DFT results

Compound	System	Functional	Remark	Result
unsupported 10-cation-layer (111) slab cleaved from ferroelectric o-ZrO2 (Pca21)	polar c axis, OH⁻ groups added to the positive face and H⁺ ions to the negative face, 1 of each per 46 Å² surface cell	one-shot HSE06 on r²SCAN+rVV10 orbitals and geometries	not checked against measurements; sensitive to the arrangement of H; the k-mesh can miss a band edge	E_ea relative to the bulk conduction-band edge (positively polarised face) 2.10 eV; electron affinity from the bulk CBM at the negative polar surface 1.48 eV
free-standing (001)-cut membrane of rutile-structured TiO2 (P42/mnm) comprising 10 cationic layers	under +2% biaxial strain, clean surfaces	r²SCAN+rVV10	not checked against measurements; the k-mesh can miss a band edge	electron affinity (EA) from the bulk conduction band minimum, higher-vacuum-level face 3.70 eV; electron affinity E_vac − E_C (bulk E_C, lower of the two faces' vacuum levels) 3.66 eV
T-phase (P42/nmc) Hf0.5Zr0.5O2 (112) film with 8 layers of metal ions and vacuum on both sides	indexed with a = 3.6 Å, b = 3.6 Å, c = 5.2 Å, alternating Hf/Zr layers, coverage of 4 H2O per 37 Å² surface cell on each side	one-shot HSE06 on r²SCAN+rVV10 orbitals and geometries	not checked against measurements; it may have no barrier to the lower form; sensitive to the arrangement of H; only metastable; the k-mesh can miss a band edge	bulk-referenced electron affinity (average of the two surfaces) 1.00 eV
unsupported 6-cation-layer HfO2 (100) slab cleaved from the centrosymmetric orthorhombic Pbcn phase	indices based on a 4.9 × 5.7 × 5.2 Å unit cell, +1.5% in-plane biaxial strain, no adsorbates	HSE06 on r²SCAN+rVV10 geometries	not checked against measurements; the k-mesh can miss a band edge	bulk-referenced electron affinity (average of the two surfaces) 2.62 eV